First-principles data

When rock-salt sodium fluoride (space group No. 225) is calculated with r2SCAN+D4, the direction-averaged optical dielectric constant is 1.818, the n∞ (orientational average) is 1.348 and the optical birefringence (extraordinary minus ordinary) is 0.000. In experiments on it, the electronic permittivity is 1.74 (NaCl structure, square of refractive index) and the refractive index is 1.325 (NaCl structure, at 589 nm, 298 K).
We ran DFT (PBEsol) on ordered Al0.25Ga0.75H3 (space group No. 166) and found that its direction-averaged optical dielectric constant is 5.820 and its n∞ (orientational average) is 2.413.
When GaInO3 (space group No. 161) is calculated with DFT (PBE), the direction-averaged optical dielectric constant is 4.935 and the n∞ (orientational average) is 2.221.
When rubidium hexafluorohafnate(IV) (Rb2HfF6) (space group No. 164) is calculated with DFT (PBE), the direction-averaged optical dielectric constant is 2.119, the n∞ (orientational average) is 1.456 and the optical birefringence (extraordinary minus ordinary) is -0.015.